Computed values

At the HSE03 level, the Sr2NiCu3Si2(11-20) surface (space group No. 156) (thickness t = 6.1 Å) shows a work function of 3.33 eV.

According to HSE06, the (11-20) surface of Mg4Au3Cu (space group R-3m) (4.6 Å film) has a work function of 3.70 eV.

According to HSE06, a (100) film of Mg3Si2 (about 8 Å thick, with In for the outermost Mg) has a work function of 3.85 eV.

At the HISS level, a 2D sheet of Ti2PSe2 (space group No. 166) (3-layer slab) (remark: doubtful) shows a work function of 5.43 eV.

According to BEEF-vdW, the V2Pt3Pd(100) surface (space group No. 65) (thickness t = 7.7 Å) has a work function of 5.13 eV.

At the optB86b-vdW level, the RuRh2(11-20) surface (space group No. 164) (thickness t = 5.3 Å) shows a work function of 4.91 eV.

According to r²SCAN, the ScRu4Sn6(001) surface (space group No. 121) (thickness t = 14.6 Å) has a work function of 4.75 eV.

According to HSE06, the double perovskite Ba2CaReO6(100) surface (space group No. 87) (thickness t = 8.8 Å) has a work function of 2.80 eV.